| compound | symmetry | system | method | remark | result |
|---|---|---|---|---|---|
| 4H-SiC(000-1), with one H on each top C atom, after replacing 12.2 H per nm² by Br | - | removal of one surface atom as SiBr4(g), 0.98 nm² cell | r²SCAN+rVV10 | not checked against measurements; a rebuilt layer, which a real surface needn't reach; an upper bound; on the hexagonally stacked one of this polytype's two terraces | removal energy (at the easiest site found, with any ligands taken from the surface) -0.32 eV |
| m-zirconia | - | bismuth-for-zirconium substitution, spin magnetic moments of 1 and 0 μB in charge states 0 and -1, respectively | DD-r²SCAN | one charge is never the lowest (negative U); the host also self-traps holes; such values missed their lab check | vertical emission energy if radiative (hole capture at charge -1) 1.34 eV; vertical photoionization energy (hole release from charge 0) 3.21 eV |
| Si₂N₂O in the amorphous state | - | reaction Si-O + H2S → Si-SH + H-O of one molecule with one Si-O bond, single typical site: bond length 1.64 Å, Si under attack with 1 O and 3 N neighbors, departing O with 2 Si neighbors and a bond angle of 133° | rev-vdW-DF2 on r²SCAN+rVV10 geometries | barely checked against measurements; a learned potential made the glass; probably about 0.2 eV too low, to judge by coupled cluster on molecules; the attacked bond doesn't fully break | transition-state energy (relative to the free gas and the empty glass) 3.78 eV |
| hexagonal ruthenium | P6₃/mmc | Os substituting for Ru at the basal ⟨a⟩ edge dislocation, dislocation with 1/3⟨11-20⟩ Burgers vector on the (0001) slip plane, line parallel to ⟨1-100⟩, supercell length 9.3 Å per defect along the line | RPBE on PBEsol geometries | the same calculation in r2SCAN missed its lab check in other metals | binding energy to the dislocation (positive if they attract) 0.03 eV |
| diamond (carbon) | - | palladium substitutional, charge -1, spin 3/2, about Td symmetry, nucleus: C with 4 C at 1.49 to 1.56 Å, 2.58 Å from the atom with the most spin, mean of 12 alike | r²SCAN on HSE06 geometries | - | net spin on the atom (in its Voronoi cell) 0.007 electrons |
| gaseous SiMe3(NEt2) | - | name: (diethylamino)trimethylsilane | binary-encounter-Bethe (BEB) theory on Hartree-Fock orbitals with an ωB97M-V threshold | this method missed its lab check | peak total electron-impact ionization cross section 24.8 Å² |
| orthorhombic titanium disilicide | Cmcm | lithium-for-titanium substitution, element-rich limits at μi = μi(pure element) or where a vacancy formation energy reaches zero, other compounds neglected | r²SCAN | not checked against measurements | solution energy (Ti-rich, Li from bulk Li) 2.02 eV; solution energy (Si-rich, Li from bulk Li) 0.61 eV |
| adsorbate-free β-Ga₂O₃(010) | - | C atom (bonded to 3 H and Si; C-Si 1.85 Å) of intact adsorbed SiMe2(NMe2)2, adsorbed at an areal density of 0.73/nm² | PBEsol ΔSCF on r²SCAN+rVV10 geometries | its lab check passed, but had no case like this; the surface is metastable, as it has a lower form; at best metastable, as a reacted form is lower | core-level C 1s binding energy (from the vacuum level of the adsorbate-free surface, calibrated to one measured line) 290.50 eV |
| hexagonal germanium dioxide | - | rhodium-for-germanium substitution | HSE06 | not converged with the cell's size; less sure for a partly filled d or f shell; the carriers may be the host's own; a charge may not be stable; the host's gap may be too narrow | transition level above valence band (+4/+2) 0.65 eV; transition level below conduction band (+4/+2) 4.94 eV |
| α-quartz silica | - | pair made of a fluorine-for-oxygen substitution and a germanium-for-silicon substitution, lowest-energy configuration for each charge state | DD-r²SCAN | its two charges lie on unlike sites or axes; not checked against measurements | transition level above valence band (0/-1) 6.55 eV; pressure coefficient of the transition level's height above the valence band (0/-1) -98 meV/GPa; pressure coefficient of the transition level's depth below the conduction band (0/-1) 227 meV/GPa |
| cubic InAl₃As₄ | P4̄3m | niobium-for-aluminum substitution, ordered alloy | DD-RSH-CAM | - | distance from the Nb atom to its nearest neighbour, As (charge -1) 2.57 Å; displacement of the Nb atom from the lattice site (charge -1) 0.02 Å |
| (2×1) O overlayer of 0.5 ML coverage on Mo(110), O in threefold hollows | - | one impact of a neutral 50 eV Ar atom, incident at 75° from the normal, on a line that passes 1.77 Å from O 1.1 Å above the top and 0.94 Å from O 1.1 Å above the top, slab at 0 K, at the moment of the greatest force on the projectile | r²SCAN molecular dynamics | one trajectory, not a mean | force on the projectile 12.6 eV/Å; distance from the projectile to the nearest O atom 1.84 Å; depth of the projectile (below the host's highest atom, negative above it) -2.49 Å; kinetic energy of the projectile 42.31 eV |
| initially bare Ge(100), with buckled dimers (p(2×2)), then modified (added Cl: 12.5 per nm²) | - | recoil ejection of GeCl2 from the surface, kick along the outward normal to the group GeCl2 as a whole, which has 2 Ge-Ge bonds to the surface and whose Ge lies 1.46 Å below the highest atom, 1.28 nm² cell at 0 K, one trajectory after a recoil of 3.313 eV | r²SCAN molecular dynamics | - | kinetic energy of the GeCl2 along the normal (at 24.79 fs) 2.71 eV; kinetic energy of the GeCl2 along the normal (at 56.02 fs) 1.66 eV; kinetic energy of the GeCl2 along the normal (at 96.21 fs) 0.80 eV; kinetic energy of the GeCl2 along the normal (at 149.79 fs) 0.49 eV; kinetic energy of the GeCl2 along the normal (at 216.77 fs) 0.35 eV; kinetic energy of the GeCl2 along the normal (at 297.15 fs) 0.25 eV |
| amorphous Ga-Zn oxide (Ga:Zn = 2:1) | - | O atom (bonded to 2 Ga and 2 Zn; 2.76 Å from the defect) at an O vacancy (charge 0; the missing O was bonded to 2 Ga and 1 Zn; nearest metals Ga at 1.4 Å, Ga at 1.6 Å, Zn at 2.4 Å, Ga at 3.1 Å and Ga at 3.3 Å) | LAK on r²SCAN geometries | such values missed their lab check; a learned potential made the glass | quadrupole coupling C_Q of ¹⁷O 2.24 MHz |
| interstitial H in a non-crystalline In-Al-Zn mixed oxide (In:Al:Zn = 3:1:2 by moles of metal) | - | - | DD-PBE0 | a learned potential made the glass; not checked against measurements | standard deviation over sites of the transition level (+1/-1, counting only the hydride at -1) 0.21 eV |
| gallium nitride | - | pair made of an arsenic-for-nitrogen substitution and an arsenic-for-nitrogen substitution, charge +1, spin 1/2, about Cs symmetry, nucleus: Ga with 3 N at 1.92 to 1.93 Å and 1 As at 2.29 Å, 2.29 Å from the atom with the most spin, mean of 2 alike | r²SCAN on HSE06 geometries | the isotropic part lacks core polarization; in a test radical the isotropic part was over 25% off the all-electron value | isotropic ⁶⁹Ga hyperfine coupling a -23.9 MHz; axial ⁶⁹Ga hyperfine coupling b (A∥ = a + 2b) -1.35 MHz |
| Si–O bond cleavage in SiF₃-OSi(OH)₃ (a cluster model of SiO₂) by HF in aqueous solution | - | associative attack at 1 molar etchant, with 6 more water molecules included explicitly | PBE0-D3(BJ)/SMD//B3LYP-D4 | this method missed its lab check | Gibbs energy of the reactant complex relative to the separated reactants (25 °C) 12.5 kJ/mol; Gibbs energy of the first transition state relative to the separated reactants (Si-F forms and H transfer, 25 °C) 26.2 kJ/mol; Gibbs energy of the first intermediate relative to the separated reactants (adduct, 25 °C) -16.1 kJ/mol; Gibbs energy of the second transition state relative to the separated reactants (Si-O forms, 25 °C) 10.6 kJ/mol; Gibbs energy of the second intermediate relative to the separated reactants (adduct, 25 °C) -3.0 kJ/mol; Gibbs energy of the third transition state relative to the separated reactants (H transfer, 25 °C) -1.1 kJ/mol |
| amorphous In2O3 | - | O atom (neighbours In at 2.12 Å (which has 6 O), In at 2.15 Å (6 O), In at 2.21 Å (6 O)), defect-free, quenched sample 5, 1 eV broadening, energy scale calibrated to ZnO's measured peak | r²SCAN with a full core hole | not checked against measurements; a learned potential made the glass | peak cross-section of the O K-edge absorption (1st of 2 peaks) 1.28 Mb; peak cross-section of the O K-edge absorption (2nd of 2 peaks) 0.70 Mb |
| hydroxylated (1̄11) face of monoclinic-phase HfO₂ with singly coordinated OH at 2.3 nm⁻² and bridging OH at 2.3 nm⁻² | - | band of the bend of OH bonded to two Hf (the 5th highest in wavenumber of 6 such; one mode per cell) at the reacting site after the step O-H* + TaCl5 → O-TaCl4* + HCl, computational cell 1.3 nm² in area | GGA-PBEsol | not checked against measurements; the product may have lower forms; less sure, as it couples to atoms that were held | infrared intensity (per cell, field normal to the surface) 13 km/mol |
| corundum (alumina) | - | pair made of a carbon-for-aluminum substitution and a calcium-for-aluminum substitution, charge -1, spin 1/2, about C1 symmetry, nucleus: O with 1 C at 1.34 Å, 2 Al at 1.89 to 2.10 Å and 1 Ca at 2.11 Å, 1.34 Å from the atom with the most spin | r²SCAN on HSE06 geometries | - | quadrupole coupling eQVzz/h of ¹⁷O -8.82 MHz; net spin on the atom (in its Voronoi cell) 0.067 electrons |
| Mo3Si | Pm-3n | free-standing 0.92 nm thick (100) film, 7 atomic layers, both faces Mo/Si-terminated | RPBE on rescaled r²SCAN geometries | - | density of states at the Fermi level 0.751 states/(eV atom) |
| a-InZnO (In:Zn = 2:1) | - | O atom (bonded to 2 In and 2 Zn at 1.95 to 2.14 Å), pristine structure from quench run 8 | r²SCAN with semicore states | such values missed their lab check; a learned potential made the glass | quadrupole coupling C_Q of ¹⁷O 1.34 MHz |
| AlN(0001) (0.75 ML NH₂ and 0.25 ML NH₃ filling the Al top sites) + 1.0 HCl adsorbed per nm² | - | periodic surface cell, 1.00 nm² in area | r²SCAN+rVV10 | a rebuilt layer, which a real surface needn't reach; from a provisional projection; the polar slab has an unscreened field | mean H-N ICOHP (added H bonded to 1 N) -9.12 eV; mean H-N bond order ICOBI (added H bonded to 1 N) 0.82 |
| gas-phase abstraction Ti(N(CH3)2)3Cp + CH3 → Ti(CH3NCH2)(N(CH3)2)2Cp + CH4 | - | - | transition-state theory with Eckart tunneling on r²SCAN-D4//ωB97X-D3(BJ) | not checked against measurements | log10 of the rate constant in cm³ molecule⁻¹ s⁻¹ (100 °C, high-pressure limit) -15.1; log10 of the rate constant in cm³ molecule⁻¹ s⁻¹ (200 °C, high-pressure limit) -14.9; log10 of the rate constant in cm³ molecule⁻¹ s⁻¹ (300 °C, high-pressure limit) -14.6; log10 of the rate constant in cm³ molecule⁻¹ s⁻¹ (400 °C, high-pressure limit) -14.4 |